DFT results

cubic copper (space group Fm-3m), complex of an interstitial H atom and a substitutional P_Cu defect, supercell of 108 sites, pair distance 3.16 Å, 3 shared host neighbours, H with 6 neighbouring Cu by PBEsol on rescaled r²SCAN geometries (remark: not checked against measurements) → binding energy (positive for attraction) -0.022 eV